According to DFT-r2SCAN, V_Ga⁰ in Ag₉Ga₂Sn [No. 123] (24-atom supercell, referenced to the pure elements) (remark: doubtful) has a defect formation energy of 0.41 eV.

According to DFT-r2SCAN, P_As⁰ in HfZrAsP [No. 164] (32 atoms per supercell) has a mean outward relaxation of the nearest neighbours around the defect of -0.045 Å and a displacement d_max of the most displaced host atom of 0.050 Å.

At the DFT-HSE06 level, a (010) surface slab of RuSnSe (~9 Å thick, indexed on the ordered crystal's axes) shows an electron work function of 4.59 eV.

At the TASK level, Pb_In (site 1 of 2) in BaIn₂O₄ [No. 11] (1 out of 8) shows a calculated gap between the highest occupied and lowest unoccupied levels of 0.000 eV.

At the DFT-HSE06 level, the (110) Ba₂LuWO₆ surface [No. 225] (film thickness 8.8 Å) (remark: doubtful: it includes the strain energy of another functional's geometry) shows a γ_surf of 1.09 J/m^2.

At the DFT-r2SCAN level, Cu_Au in FrKAu₄P₂ [No. 119] (1 out of 16) shows a lattice parameter c of 14.07 Å, an average bond length at the dopant site (2 nearest neighbors) of 2.171 Å and a per-atom volume change ΔV/V0 of -1.471 %.

At the TM level, the (010) surface of Sr2AgAl [P21/m] (9.3 Å film) shows an electron work function of 2.84 eV.

According to DFT (LDA), ordered Si₀.₅Ge₀.₅S₂ [No. 88] has a calculated bandgap energy of 0.89 eV.

According to DFT-r2SCAN, the (110) MgAgCuIn surface [No. 216] (film thickness 6.9 Å) (remark: doubtful) has a mean density of states in a window of roughly ±0.2 eV centred on EF of 0.324 states/eV per atom.

According to DFT (LDA), Sᵢ⁰ in BaLaCuS₂Se [No. 63] (36-atom supercell, referenced to the pure elements) (remark: doubtful: it includes the strain energy of another functional's geometry) has a defect formation energy of -0.06 eV.

According to r2SCAN+SOC, Sr₂Ti₂O₅ [No. 123] has a mean density of states in a window of roughly ±0.4 eV centred on EF of 0.327 states/eV per atom.

According to TM, Sn_As (site 2 of 2) in Ti₃Ni₄As₄ [No. 121] (1 out of 12) (remark: doubtful: it includes the strain energy of another functional's geometry) has an energy of substitution of 1.35 eV.

According to DFT-r2SCAN, SnGeSiO₆ [No. 149] has a unit-cell parameter a of 4.769 Å and a lattice parameter c of 4.401 Å.

According to DFT (LDA), CaMgRh2Ge2 [C2/m] has a mean density of states in a window of roughly ±0.4 eV centred on EF of 0.470 states/eV per atom.

According to MACE-MPA-0 (machine-learned potential), Sr₄Sb₂O [No. 107] (remark: doubtful) has a lowest optical-branch frequency at the BZ center (negative for an imaginary mode) of 63.97 1/cm.

At the DFT-HSE06 level, Ca₅Ir₃S₆O₆ [No. 189] (remark: doubtful) shows a ΔHf of -1.26 eV per atom.

At the DFT-r2SCAN level, InAlSe2 [Cc] shows a hole effective mass mh* harmonically averaged over directions of 0.533 m_e.

According to DFT (LDA), Sr₃BeN₂O [No. 123] has a hole effective mass mh* harmonically averaged over directions of 0.695 m_e.

According to BEEF-vdW, V_Ru⁰ (11-fold site) in CaRu₆P₄ [No. 187] (33-atom supercell, referenced to the pure elements) (remark: doubtful: it includes the strain energy of another functional's geometry) has a defect formation energy of 1.56 eV.

At the SevenNet-l3i5 (machine-learned potential) level, Sc₂SbAsO₈ [No. 2] shows an atomic volume of 11.5 Å^3/atom.

According to SevenNet-l3i5 (machine-learned potential), Pb substituting for In (site 2 of 2) in In3AlAs4 [R-3m] (1 in 12) has an energy of substitution of 0.05 eV.

At the r2SCAN+D3(BJ)-ATM level, La_Zr (site 1 of 2) in BaSr₃Zr₄O₁₂ [No. 6] (1 out of 8) (remark: doubtful: it includes the strain energy of another functional's geometry) shows an energy of substitution of 4.62 eV.

According to DFT-PBEsol, InAuAs₂ [No. 12] (remark: without LO-TO splitting) has a highest-frequency Γ mode without LO–TO splitting of 241 1/cm.

According to DFT-r2SCAN, the (010) surface of MnCr2TeO8 [Cmmm] (9.6 Å film) (remark: not the ground state) has a nearest-neighbor distance averaged over all atoms of 1.909 Å, a distance between the top and bottom atomic planes of the slab of 8.925 Å and a minimum interatomic distance of 1.883 Å.

At the DFT-r2SCAN level, Lu_Ho in HoNi₄Au [No. 216] (1 out of 4) (remark: doubtful: the cells may be in different spin or electronic states, so their differences needn't come from the stated change) shows an energy of substitution of 1.68 eV.

At the DFT-PBEsol level, Pt₁₀CdSbSi₂ [No. 139] shows a polycrystalline longitudinal elastic wave velocity vl of 4.393 km/s, a polycrystalline transverse sound velocity of 2.113 km/s and a θD from elastic constants of 282.5 K.

At the SCAN+rVV10 level, Si substituting for Ga (site 1 of 3) in In3Ga3Al2Sb8 [Cm] (1 in 9) (remark: doubtful: it includes the strain energy of another functional's geometry) shows an energy of substitution of 1.21 eV.

According to DFT-PBEsol, Zn_Ni in TiNiAg [No. 107] (1 out of 9) has an energy of substitution of 0.43 eV.

At the DFT-r2SCAN level, a neutral Ga vacancy (site 1 of 5) in Ga5AlP5As [P3m1] (48-atom cell, from the pure elements) shows a defect formation energy of 4.52 eV.

According to DFT-HSE06, Ga_In in Pt₄Pd₅In₄ [No. 2] (1 out of 8) has a mean density of states in a window of roughly ±0.4 eV centred on EF of 0.320 states/eV per atom.

At the DFT-r2SCAN level, the (010) surface of CaIr2B2 [Fddd] (9.2 Å film) shows a nearest-neighbor distance averaged over all atoms of 2.201 Å, a distance between the top and bottom atomic planes of the slab of 7.740 Å and a minimum interatomic distance of 1.969 Å.

According to DFT-PBEsol, SrSc₂SnO₆ [No. 146] has a calculated bandgap energy of 3.84 eV.